CaCu [Pnma] by r²SCAN -> hyperbolic bandwidth 0.00 eV, mean imaginary dielectric constant ε₂ due to interband transitions at wavelengths of 800 to 2500 nm 35
Ca3Ni4Ge4 [Immm] by r²SCAN -> hyperbolic bandwidth 0.00 eV, mean imaginary dielectric constant ε₂ due to interband transitions at wavelengths of 800 to 2500 nm 32
Al5 Ni4 Pd1 [P4/mmm, No. 123] by r²SCAN -> hyperbolic bandwidth 0.00 eV, mean imaginary dielectric constant ε₂ due to interband transitions at wavelengths of 800 to 2500 nm 6.3
Au6 Ge2 Sr1 [P4/mmm, No. 123] by r²SCAN -> hyperbolic bandwidth 0.00 eV, mean imaginary dielectric constant ε₂ due to interband transitions at wavelengths of 800 to 2500 nm 33
Ge1 Ni4 P2 Sr1 [P4/mmm, No. 123] by r²SCAN -> hyperbolic bandwidth 0.00 eV, mean imaginary dielectric constant ε₂ due to interband transitions at wavelengths of 800 to 2500 nm 31
Hf2Pd [I4/mmm] by r²SCAN -> hyperbolic bandwidth 0.00 eV, mean imaginary dielectric constant ε₂ due to interband transitions at wavelengths of 800 to 2500 nm 27
Cu1 N4 Zr6 [Cmcm, No. 63] by r²SCAN -> hyperbolic bandwidth 0.00 eV, mean imaginary dielectric constant ε₂ due to interband transitions at wavelengths of 800 to 2500 nm 37
RhZnIn [P-62m] by r²SCAN -> hyperbolic bandwidth 0.00 eV, mean imaginary dielectric constant ε₂ due to interband transitions at wavelengths of 800 to 2500 nm 35
SrPt6B4 [P-3m1] by r²SCAN -> hyperbolic bandwidth 0.00 eV, mean imaginary dielectric constant ε₂ due to interband transitions at wavelengths of 800 to 2500 nm 14
Ga2 Mg4 Y1 [Cmmm, No. 65] by r²SCAN -> hyperbolic bandwidth 0.00 eV, mean imaginary dielectric constant ε₂ due to interband transitions at wavelengths of 800 to 2500 nm 35
Ga3 La2 Pt4 Rh1 [P-4m2, No. 115] by r²SCAN -> hyperbolic bandwidth 0.00 eV, mean imaginary dielectric constant ε₂ due to interband transitions at wavelengths of 800 to 2500 nm 40
Rh3 Zn1 [C2/m, No. 12] by r²SCAN -> hyperbolic bandwidth 0.00 eV, mean imaginary dielectric constant ε₂ due to interband transitions at wavelengths of 800 to 2500 nm 77
SrCuIn5 [P4/mmm] by r²SCAN -> hyperbolic bandwidth 0.00 eV, mean imaginary dielectric constant ε₂ due to interband transitions at wavelengths of 800 to 2500 nm 50
Ca2Rh4CuAs3 [P-4m2] by r²SCAN -> hyperbolic bandwidth 0.00 eV, mean imaginary dielectric constant ε₂ due to interband transitions at wavelengths of 800 to 2500 nm 32
Cu1 Rh5 Sc4 [P4/mmm, No. 123] by r²SCAN -> hyperbolic bandwidth 0.00 eV, mean imaginary dielectric constant ε₂ due to interband transitions at wavelengths of 800 to 2500 nm 40
Au1 Ga1 Ni1 [C2/m, No. 12] by r²SCAN -> hyperbolic bandwidth 0.00 eV, mean imaginary dielectric constant ε₂ due to interband transitions at wavelengths of 800 to 2500 nm 50
As3 Ca2 In1 Pd4 [P-4m2, No. 115] by r²SCAN -> hyperbolic bandwidth 0.00 eV, mean imaginary dielectric constant ε₂ due to interband transitions at wavelengths of 800 to 2500 nm 32
Ag2 Rh1 Y1 [P4/mmm, No. 123] by r²SCAN -> hyperbolic bandwidth 0.00 eV, mean imaginary dielectric constant ε₂ due to interband transitions at wavelengths of 800 to 2500 nm 32
Ge3 Mg3 Pt2 [Cmcm, No. 63] by r²SCAN -> hyperbolic bandwidth 0.00 eV, mean imaginary dielectric constant ε₂ due to interband transitions at wavelengths of 800 to 2500 nm 34
Pt1 Sr2 Zn2 [C2/m, No. 12] by r²SCAN -> hyperbolic bandwidth 0.00 eV, mean imaginary dielectric constant ε₂ due to interband transitions at wavelengths of 800 to 2500 nm 34
Al2 Cu1 Ni4 [P2_1/m, No. 11] by r²SCAN -> hyperbolic bandwidth 0.00 eV, mean imaginary dielectric constant ε₂ due to interband transitions at wavelengths of 800 to 2500 nm 35
NiPd3Ge2 [Ibam] by r²SCAN -> hyperbolic bandwidth 0.00 eV, mean imaginary dielectric constant ε₂ due to interband transitions at wavelengths of 800 to 2500 nm 38
La3Cu9Ga2 [Immm] by r²SCAN -> hyperbolic bandwidth 0.00 eV, mean imaginary dielectric constant ε₂ due to interband transitions at wavelengths of 800 to 2500 nm 51
Al1 Au1 Zr2 [I4/mmm, No. 139] by r²SCAN -> hyperbolic bandwidth 0.00 eV, mean imaginary dielectric constant ε₂ due to interband transitions at wavelengths of 800 to 2500 nm 27